Computed values

one bismuth atom on an unsupported GaS monolayer with one sulfur vacancy on the upper side, landing site when arriving from above by r2SCAN+rVV10 => Bader partial charge of bismuth 0.01 e, atomic moment of bismuth by Hirshfeld analysis 0.48 μ_B, spin moment of the whole cell (N↑ − N↓) 1 μ_B, nearest-neighbour Bi–Ga distance 2.69 Å
Bi interstitial in a-SiO2, 0 charge state, average over supercells by r²SCAN (remark: a learned potential made the glass; charge or spin leaves the guest in some cells) => Bader charge of Bi at the highest-energy point of the migration path 0.23 e, net spin moment at the migration saddle point 3 μ_B, distance between Bi and the closest neighboring atom in the activated state of migration 2.84 Å, network deformation energy of the glass in the activated state of the diffusion hop 1.12 eV
single Bi impurity atom in fluorosilicate glass (FSG) (SiOF) with 7% F, total cell charge +1, mean over cells of the lowest-energy site by r²SCAN (remark: the glass is a bond-switching model) => Bader partial charge of bismuth 0.89 e, spin moment of the whole cell (N↑ − N↓) 2 μ_B
Ge (Fd-3m, No. 227), Bi substituting for Ge at an intrinsic stacking fault (ISF) on (111), in the q = +1 charge state by r2SCAN (VASP) => Bader charge of Bi at the site nearest the fault plane 0.0 e, minimum Bi–Ge separation for the site nearest the fault plane 2.701 Å, Bi off-site displacement (site nearest the fault plane) 0.01 Å, Bader charge of Bi far from the fault 0.0 e, d_min(Bi–Ge) far from the fault 2.695 Å, distance of the Bi atom from its ideal site in the bulk-like region far from the fault 0.00 Å
Cu (Fm-3m), cleavage through a sheet of Bi on Cu sites in the (111) plane, 4.52 Bi per nm² or 1 per 4 primitive cells of the plane, neutral cell, cut between atomic planes 2.06 Å apart, with Bi on the relaxed surface after cleaving by r²SCAN => partial charge on bismuth from Bader analysis 0.09 e, shortest Bi-Cu interatomic distance 2.743 Å, Bi height above the topmost host atom 1.07 Å
an extra Bi atom in amorphous Al2O3, charge +3, mean over cells' lowest sites by r²SCAN (remark: a learned potential made the glass) => Bader partial charge of bismuth 1.98 e, spin moment of the whole cell (N↑ − N↓) 0 μ_B
Rh (Fm-3m, No. 225), Bi replacing Rh at the coherent twin interface with (111) twin plane by r²SCAN => Bader charge of Bi at the site nearest the fault plane 0.67 e, nearest-neighbor distance of Bi on the site nearest the fault plane 2.75 Å, Bader charge of Bi far from the fault 0.68 e, distance between Bi and its closest neighboring atom, far from the fault 2.747 Å, relaxation volume at a bulk-like site far from the fault plane 8.9 Å^3
extra Bi atom in organosilicate glass (SiCOH) with one methyl group to each Si, total cell charge +2, mean over cells of the lowest-energy site by r²SCAN (remark: the glass is a bond-switching model) => Bader partial charge of bismuth 1.47 e, spin moment of the whole cell (N↑ − N↓) 1 μ_B
Bi adatom on free-standing graphene with a divacancy having 4 edge C atoms substituted by N, adatom at its binding site by r2SCAN+rVV10 => Bader partial charge of bismuth 1.69 e, atomic moment of bismuth by Hirshfeld analysis 0.00 μ_B, spin moment of the whole cell (N↑ − N↓) 0 μ_B, nearest-neighbour Bi–N distance 2.23 Å
one Bi adatom on defective free-standing monolayer 1T-PtSe2 (one Pt vacancy), adsorption site on approach from below by r2SCAN+rVV10 => Bader partial charge of bismuth 0.69 e, atomic moment of bismuth by Hirshfeld analysis 0.10 μ_B, spin moment of the whole cell (N↑ − N↓) 1 μ_B, nearest-neighbour Bi–Pt distance 2.70 Å, nearest-neighbour Bi–Se distance 2.80 Å
Nb (Im-3m, No. 229), Bi replacing Nb at the coherent twin interface with (112) twin plane, after a lateral shift from the ideal structure by r²SCAN => Bader charge of Bi at the site nearest the fault plane -0.93 e, nearest-neighbor distance of Bi on the site nearest the fault plane 2.926 Å, Bader charge of Bi far from the fault -0.93 e, distance between Bi and its closest neighboring atom, far from the fault 2.967 Å, relaxation volume at a bulk-like site far from the fault plane 6.1 Å^3
one Bi atom on free-standing monolayer 1H-WSe2 with one Se vacancy in the upper face, where it lands from below by r2SCAN+rVV10 => Bader partial charge of bismuth 0.07 e, atomic moment of bismuth by Hirshfeld analysis 2.66 μ_B, spin moment of the whole cell (N↑ − N↓) 3 μ_B, nearest-neighbour Bi–Se distance 3.69 Å